Calculated properties

| crystal | symmetry | case | theory | remark | result |
|---|---|---|---|---|---|
| Sc3Pt4In | R-3m, No. 166 | - | HSE06 | doubtful: it includes the strain energy of another functional's geometry | energy of formation -1.3 eV/atom |
| zirconium tritelluride | P2_1/m, No. 11 | ultrathin sheet, 1 layer | SCAN+rVV10 | doubtful: it includes the strain energy of another functional's geometry | energy of formation -0.7 eV/atom |
| La3RhAl3Sn2 | P-62m, No. 189 | - | PBEsol | - | elastic constant C33 141.4 GPa; elastic constant C44 69.54 GPa; Poisson's ratio (Hill average) 0.247; longitudinal speed of sound in a polycrystal 4.575 km/s; transverse speed of sound in a polycrystal 2.652 km/s; elastic Debye temperature 304.3 K |
| Ge5Si4C | Imm2, No. 44 | Ga_Si defect (site 1 of 4), 1 in 20 | HSE06 | doubtful: it includes the strain energy of another functional's geometry | substitution energy 0.1 eV |
| Ta3Au (110) surface | P4/mmm, No. 123 | 9.5 Å film | PBEsol | doubtful | density of states within about 0.2 eV of the Fermi level 0.935 states/eV per atom |
| Ti6Pt7Al16 | Fm-3m, No. 225 | Pd_Pt defect (site 1 of 2), 1 in 7 | PBEsol | - | substitution energy 0.7 eV |
| Ca5Ga2Al | Fmmm, No. 69 | V_Ca× defect (14-fold site), 32-atom cell | PBEsol | - | density of states within about 0.4 eV of the Fermi level 0.879 states/eV per atom |
| Ba6In2O | P2_1/c, No. 14 | - | vdW-DF3-opt2 | - | density of states within about 0.4 eV of the Fermi level 0.977 states/eV per atom |
| Ba5Ta4O15 | P-3m1, No. 164 | - | HSE06 | doubtful: it includes the strain energy of another functional's geometry | energy of formation -3.2 eV/atom |
| FeCo2Ni | P4mm, No. 99 | - | BEEF-vdW | doubtful: it includes the strain energy of another functional's geometry | energy of formation 0.0 eV/atom |
| IrCoPtAl (110) surface | P4mm, No. 99 | 7.8 Å film | PBEsol+DMFT | - | largest lasting moment of a d shell in the paramagnet 1.782 μB; largest instantaneous moment of a d shell 1.960 μB; mass enhancement of the quasiparticles 4.383 |
| Au2AgZn4 (10-11) surface | R-3m, No. 166 | 11.1 Å film | HSE06 | - | work function 4.0 eV |
| Ir2Ni8Zn | C2/m | - | SevenNet-0 (machine-learned potential) | - | energy of formation 0.0 eV/atom |
| NaLaTl2I6 | R3, No. 146 | Cd_Na defect, 1 in 4 | r2SCAN | - | lattice constant a 8.540 Å; lattice constant c 21.77 Å; mean distance from the doped site to its 6 nearest neighbours 3.224 Å; change in volume per atom 0.076 % |
| GaAl2Sb3 | Cc | Te substituting for Sb (site 1 of 3), 4.17% Te | HSE06 | - | calculated gap between filled and empty levels 0.000 eV |
| Cs2Cu3HfF12 | R-3m, No. 166 | Cs_i× defect, 36-atom cell, from the pure elements | PBEsol | not the ground state | defect formation energy -2.7 eV |
| HfZrN2 | Pmmn | - | LDA | - | density of states within about 0.2 eV of the Fermi level 0.272 states/eV per atom |
| MgAgCl3 (11-20) surface | R-3, No. 148 | 6.5 Å film | HISS | - | ionization energy 8.5 eV |
| akimotoite (magnesium metasilicate) | - | Ta_Mg defect, 1 in 8 | mBEEF | doubtful: it includes the strain energy of another functional's geometry | substitution energy 7.0 eV |
| HfZrCS | P-6m2, No. 187 | C_i× defect, 32-atom cell, from the pure elements | r2SCAN | - | defect formation energy 3.0 eV |
| PdCu5Zn6 (010) surface | Cmmm, No. 65 | 17.2 Å film | r2SCAN | - | surface energy 1.5 J/m2 |
| Hf5Cu3 | P4/mmm, No. 123 | - | r2SCAN | - | density of states within about 0.4 eV of the Fermi level 0.755 states/eV per atom |
| Pd2Se3 | Cmcm, No. 63 | ultrathin sheet, 1 layer | HSE06+D3 | - | ionization energy 5.5 eV |
| ordered Mg0.125Cd0.875Se0.5Te0.5 | P3m1, No. 156 | Se_Te× defect (site 1 of 4), 48-atom cell, from the pure elements | r2SCAN | - | defect formation energy -0.4 eV |
| MgZn2S3 | Cmc2_1, No. 36 | O_i× defect, 48-atom cell | r2SCAN0 | - | calculated widest gap near the Fermi level 4.882 eV; calculated gap between filled and empty levels 4.882 eV |
| La5Ir2Zn5 | C2/m | - | MS-PBEl | - | density of states within about 0.4 eV of the Fermi level 0.828 states/eV per atom |
| Y5Sn3 | P63/mcm | Sb substituting for Sn, 1 in 12 | PBEsol | - | density of states within about 0.4 eV of the Fermi level 0.719 states/eV per atom |
| In6N2AsPSb2 | Cm, No. 8 | - | HSE06 | - | energy of formation 0.1 eV/atom |
| YRuRhSn (110) surface | F-43m, No. 216 | 6.9 Å film | PBEsol | - | density of states within about 0.2 eV of the Fermi level 0.576 states/eV per atom |
| SrCu4Ga4 (101) surface | I4/m, No. 87 | 7.9 Å film | BLYP | - | density of states within about 0.2 eV of the Fermi level 0.417 states/eV per atom |
| Mg8Bi (100) surface | I4/mmm, No. 139 | 14.6 Å film | r2SCAN+SOC | - | density of states within about 0.2 eV of the Fermi level 0.390 states/eV per atom |
| fluorite-type cobalt disilicide | - | Cd_Si defect, 12.5% Cd | PBEsol | - | density of states within about 0.4 eV of the Fermi level 0.469 states/eV per atom |